Simulation summary

crystal & symmetry & case & theory & remark & result \\
\hline
Li2NbVF6 & R3 & +1.12% shear strain between [0001] and [11-20] & DFT-PBEsol & doubtful & mean distance to the nearest neighbour 1.983 Å; shortest distance from Li to its first shell of neighbours 1.936 Å; longest distance from Li to its first shell of neighbours 2.113 Å \\
AgAuBi$_{2}$ & Immm & on the lattice of AgInBi2 & DFT-PBE & - & mean distance to the nearest neighbour 2.991 Å; mean distance from the Au site to its 4 nearest neighbours 2.933 Å \\
Zr$_{3}$Al$_{3}$C$_{5}$ & P6$_{3}$/mmc & -3.6% biaxial strain in the (11-20) plane, other dimensions held & DFT-PBEsol & - & mean distance to the nearest neighbour 2.077 Å; shortest distance from C to its first shell of neighbours 1.890 Å; longest distance from C to its first shell of neighbours 2.321 Å \\
WMoP2Br2 & P-6m2 & on the lattice of WMoP2Cl2 & PBE+D3(BJ) & - & mean distance to the nearest neighbour 2.542 Å; mean distance from the Br site to its 3 nearest neighbours 2.634 Å \\
GaSbN$_{2}$ & P3m1 & on the lattice of GaAlN2 & DFT-PBEsol & - & mean distance to the nearest neighbour 1.874 Å; mean distance from the Sb site to its 4 nearest neighbours 2.086 Å \\
Ge$_{5}$Si$_{3}$ & R3m & +3% biaxial strain in the (0001) plane, other dimensions held & DFT (LDA) & - & mean distance to the nearest neighbour 2.418 Å; shortest distance from Si to its first shell of neighbours 2.367 Å; longest distance from Si to its first shell of neighbours 2.449 Å \\
LiSe$_{4}$Br & - & nanosheet & DFT-PBEsol & - & mean distance to the nearest neighbour 2.601 Å; height between the outermost atoms 7.631 Å; lattice constant a 3.679 Å; mean distance from the Se site to its first shell of neighbours 2.601 Å \\
Ba2PbSnO6 & P4/mmm & +1% biaxial strain in the (001) plane, other dimensions held & DFT-r2SCAN & - & mean distance to the nearest neighbour 2.268 Å; shortest distance from Pb to its first shell of neighbours 2.129 Å; longest distance from Pb to its first shell of neighbours 2.186 Å \\
MoPt$_{2}$Si$_{3}$ & Pmc2$_{1}$ & -1.5% uniaxial strain along [001], other dimensions held & DFT-PBEsol & - & mean distance to the nearest neighbour 2.424 Å; shortest distance from Mo to its first shell of neighbours 2.508 Å; longest distance from Mo to its first shell of neighbours 2.909 Å \\
Cs$_{3}$CuS & P6$_{3}$/mmc & on the lattice of Cs3AgS & DFT-r2SCAN & - & mean distance to the nearest neighbour 3.478 Å; mean distance from the Cu site to its 6 nearest neighbours 4.281 Å \\
NbTiN & Pmn2$_{1}$ & on the lattice of HfTiN & DFT-PBE & - & mean distance to the nearest neighbour 2.155 Å; mean distance from the Nb site to its 3 nearest neighbours 2.212 Å \\
2H-copper indium oxide & P6$_{3}$/mmc & -3.6% biaxial strain in the (0001) plane, other dimensions held & DFT-PBEsol & - & mean distance to the nearest neighbour 1.892 Å; shortest distance from O to its first shell of neighbours 1.812 Å; longest distance from O to its first shell of neighbours 1.812 Å \\